Computed values

AgZn4Ga [C2/m] was studied in r²SCAN, where its hyperbolic bandwidth equals 0.00 eV and its mean interband ε″ (800–2500 nm) equals 48. orthorhombic YMg4Zn2 [Cmmm] was studied in r²SCAN, where its hyperbolic bandwidth equals 0.00 eV and its mean interband ε″ (800–2500 nm) equals 36. MgTi [P4/nmm] was studied in r²SCAN, where its hyperbolic bandwidth equals 0.00 eV and its mean interband ε″ (800–2500 nm) equals 42. La2Cu5Si3 [Ibam] was studied in r²SCAN, where its hyperbolic bandwidth equals 0.00 eV and its mean interband ε″ (800–2500 nm) equals 36. Within r²SCAN, tetragonal AgGa8 [I4/mmm] is found to have a hyperbolic bandwidth of 0.00 eV and a mean interband ε″ (800–2500 nm) of 112. Ta2NbS6 [C2/m] was studied in r2SCAN+rVV10, where its hyperbolic bandwidth equals 0.50 eV and its mean interband ε″ (800–2500 nm) equals 9.9. Within r²SCAN, La3Pd2Ag4 [C2/m] is found to have a hyperbolic bandwidth of 0.00 eV and a mean interband ε″ (800–2500 nm) of 35. tetragonal Mg3Ni4In [P4/mmm] was studied in r²SCAN, where its hyperbolic bandwidth equals 0.00 eV and its mean interband ε″ (800–2500 nm) equals 21. orthorhombic BaGa2Sn [Pnma] was studied in r²SCAN, where its hyperbolic bandwidth equals 0.00 eV and its mean interband ε″ (800–2500 nm) equals 36. Within r²SCAN, Tb2Mg3Ni2 [Cmmm] is found to have a hyperbolic bandwidth of 0.00 eV and a mean interband ε″ (800–2500 nm) of 42. Within r²SCAN, tetragonal Y2Ag3AuAl4 [P-4m2] is found to have a hyperbolic bandwidth of 0.00 eV and a mean interband ε″ (800–2500 nm) of 29. rhombohedral SrCa2Ag9 [R-3m] was studied in r²SCAN, where its hyperbolic bandwidth equals 0.00 eV and its mean interband ε″ (800–2500 nm) equals 42. monoclinic Y6Te2Se [C2/m] was studied in r2SCAN+rVV10, where its hyperbolic bandwidth equals 0.00 eV and its mean interband ε″ (800–2500 nm) equals 27. Within r²SCAN, orthorhombic BaPt2Ga4 [Immm] is found to have a hyperbolic bandwidth of 0.00 eV and a mean interband ε″ (800–2500 nm) of 35. Ca2Rh2Ga3Sn [Cm] was studied in r²SCAN, where its hyperbolic bandwidth equals 0.00 eV and its mean interband ε″ (800–2500 nm) equals 28. tetragonal Ti3WIr2 [P4/mmm] was studied in r²SCAN, where its hyperbolic bandwidth equals 0.00 eV and its mean interband ε″ (800–2500 nm) equals 46. hexagonal MgNi3Sn2 [P6/mmm] was studied in r²SCAN, where its hyperbolic bandwidth equals 0.00 eV and its mean interband ε″ (800–2500 nm) equals 32. Within r2SCAN+rVV10, rhombohedral Ca2RhAl [R3m] is found to have a hyperbolic bandwidth of 0.00 eV and a mean interband ε″ (800–2500 nm) of 17. Within r2SCAN+rVV10, tetragonal BaNiSi [P4/nmm] is found to have a hyperbolic bandwidth of 0.00 eV and a mean interband ε″ (800–2500 nm) of 21. Within r²SCAN, hexagonal Ti3SiN2 [P63/mmc] is found to have a hyperbolic bandwidth of 0.00 eV and a mean interband ε″ (800–2500 nm) of 58. Within r²SCAN, monoclinic CaAgZn11 [C2/m] is found to have a hyperbolic bandwidth of 0.00 eV and a mean interband ε″ (800–2500 nm) of 54. tetragonal Sr2Pt4In3Bi [P-4m2] was studied in r²SCAN, where its hyperbolic bandwidth equals 0.00 eV and its mean interband ε″ (800–2500 nm) equals 45. monoclinic SrPd2Bi3 [C2/m] was studied in r2SCAN+rVV10, where its hyperbolic bandwidth equals 0.00 eV and its mean interband ε″ (800–2500 nm) equals 47. hexagonal Hf6RhAs2 [P-62m] was studied in r²SCAN, where its hyperbolic bandwidth equals 0.00 eV and its mean interband ε″ (800–2500 nm) equals 30.